DFT results

| formula | symmetry | system | theory | remark | result |
|---|---|---|---|---|---|
| ordered GeSe0.75S0.25 | P-1 | W_i defect, an ordered alloy | HSE | a lower state may be missing; a charge may not be stable; this method missed its lab check on levels | zero-phonon line (ZPL) for electron capture at q = +1 0.76 eV |
| ordered Mg0.5Zn0.5Se | P-4m2 | P_Mg defect, an ordered alloy | r2SCAN+rVV10 with HSE06 band edges | - | ZPL position for hole capture by a center of charge 0 1.76 eV; lattice reorganization energy λ (h⁺ capture, initial q = 0) 0.88 eV; mean energy of the phonons coupled to hole capture by a centre of charge 0 12 meV; lower bound to the Huang-Rhys S factor for hole capture at a centre in charge state 0 70.2; classical barrier for nonradiative hole capture in charge state 0 0.22 eV; FWHM at room temperature of the luminescence from hole capture by a centre of charge 0 0.51 eV |